Calculated properties

- bare Al(111), Ti atom (in Cl3Ti; bonded to 3 Cl, and to 4 Al of the surface) of the adsorbed product of the step TiCl4 → TiCl3* + Cl*, coverage 0.91 per nm²: r2SCAN+rVV10 (remark: the product may have lower forms) shortest Ti-Cl bond distance 2.25 Å, longest Ti-Cl bond distance 2.34 Å, minimum Ti–Al bond distance to the substrate 2.60 Å, max. Ti-Al bond length (adsorbate-substrate) 3.09 Å, height z (z = 0 at the top heavy atom of the adsorbate-free surface) 2.2 Å